{"formula": "monoclinic MgBiO2F", "sg": "P2_1/m, #11", "xc": "r2SCAN meta-GGA", "electron effective mass m* [m_e]": 1.10}
{"formula": "Ba3YGa2O8", "sg": "C2/m", "xc": "r2SCAN meta-GGA", "electron effective mass m* [m_e]": 3.40}
{"formula": "cubic barium nickel plutonium oxide (Ba2NiPuO6)", "sg": "Fm-3m, #225", "xc": "r²SCAN+U", "electron effective mass m* [m_e]": 12.00}
{"formula": "tetragonal VRaSi2O7", "sg": "I4/mmm, #139", "xc": "r²SCAN+U", "electron effective mass m* [m_e]": 22.00}
{"formula": "orthorhombic yttrium zinc telluride (Y2ZnTe4)", "sg": "Pnma, #62", "xc": "r²SCAN+rVV10", "electron effective mass m* [m_e]": 0.47}
{"formula": "tetragonal radium chromium fluoride (RaCrF4)", "sg": "I4/mcm, #140", "xc": "r²SCAN+U", "electron effective mass m* [m_e]": 0.64}
{"formula": "SrLaMnRuO6", "sg": "Pc", "xc": "r²SCAN+U", "electron effective mass m* [m_e]": 2.70}
{"formula": "orthorhombic radium chromium fluoride (Ra2CrF6)", "sg": "Cmce, #64", "xc": "r²SCAN+U", "electron effective mass m* [m_e]": 8.60}
{"formula": "Mg14ZnVO16", "sg": "P4/mmm", "xc": "r²SCAN+U", "electron effective mass m* [m_e]": 0.39}
{"formula": "monoclinic MnBF5", "sg": "C2/c, #15", "xc": "r²SCAN+U", "electron effective mass m* [m_e]": 0.66}
{"formula": "triclinic C6H8N2O3", "sg": "P-1, #2", "xc": "r²SCAN+rVV10", "electron effective mass m* [m_e]": 6.90}
{"formula": "Al2Te2Se", "sg": "Imm2", "xc": "r²SCAN+rVV10", "electron effective mass m* [m_e]": 0.43}
{"formula": "rhombohedral Sc3O7As", "sg": "R3m, #160", "xc": "r2SCAN meta-GGA", "electron effective mass m* [m_e]": 2.10}
{"formula": "orthorhombic strontium indium aluminum oxide (Sr2InAlO5)", "sg": "Cmc2_1, #36", "xc": "r2SCAN meta-GGA", "electron effective mass m* [m_e]": 0.37}
{"formula": "Pb2ZrTiO6", "sg": "I4mm", "xc": "r2SCAN meta-GGA", "electron effective mass m* [m_e]": 1.00}
{"formula": "MgMn3Cl8", "sg": "R-3m", "xc": "r²SCAN+U+rVV10", "electron effective mass m* [m_e]": 2.60}
{"formula": "monoclinic strontium lead tin selenide (SrPbSn2Se4)", "sg": "P2/m, #10", "xc": "r²SCAN+rVV10", "electron effective mass m* [m_e]": 0.15}
{"formula": "tetragonal Ag2La2O2TeS", "sg": "P4mm, #99", "xc": "r2SCAN meta-GGA", "electron effective mass m* [m_e]": 0.39}
{"formula": "orthorhombic AgC3O4N", "sg": "Pbca, #61", "xc": "r2SCAN meta-GGA", "electron effective mass m* [m_e]": 7.30}
{"formula": "trigonal RuSrSbO6", "sg": "P312, #149", "xc": "r2SCAN meta-GGA", "electron effective mass m* [m_e]": 3.10}
{"formula": "tetragonal ordered Ta0.5Nb0.5O2", "sg": "I4_1md, #109", "xc": "r2SCAN meta-GGA", "electron effective mass m* [m_e]": 1.50}
{"formula": "rhombohedral ordered KSn0.5Ge0.5Br3", "sg": "R3, #146", "xc": "r²SCAN+rVV10", "electron effective mass m* [m_e]": 0.58}
{"formula": "CeTiF6", "sg": "Immm", "xc": "r²SCAN+U", "electron effective mass m* [m_e]": 10.00}
{"formula": "monoclinic C6H14ClNO5", "sg": "P2_1, #4", "xc": "r²SCAN+rVV10", "electron effective mass m* [m_e]": 2.30}
{"formula": "monoclinic ordered SrSn0.5Ge0.5Se2", "sg": "P2/m, #10", "xc": "r²SCAN+rVV10", "electron effective mass m* [m_e]": 0.27}
{"formula": "Ba2HfF8", "sg": "Cm", "xc": "r2SCAN meta-GGA", "electron effective mass m* [m_e]": 3.30}
{"formula": "tetragonal calcium iron tin fluoride (CaFeSnF6)", "sg": "P4_2nm, #102", "xc": "r²SCAN+U", "electron effective mass m* [m_e]": 1.40}
{"formula": "monoclinic strontium magnesium tin chloride (SrMgSn2Cl8)", "sg": "P2/m, #10", "xc": "r²SCAN+rVV10", "electron effective mass m* [m_e]": 0.81}
{"formula": "cubic calcium lutetium oxide (CaLu2O4)", "sg": "Fd-3m, #227", "xc": "r2SCAN meta-GGA", "electron effective mass m* [m_e]": 0.42}
{"formula": "C21H15BrO", "sg": "Cc", "xc": "r²SCAN+rVV10", "electron effective mass m* [m_e]": 6.70}
{"formula": "tetragonal BaSe2S", "sg": "P-42_1m, #113", "xc": "r²SCAN+rVV10", "electron effective mass m* [m_e]": 0.54}
{"formula": "LiEu(SO4)2", "sg": "P-4n2", "xc": "r2SCAN meta-GGA", "electron effective mass m* [m_e]": 8.00}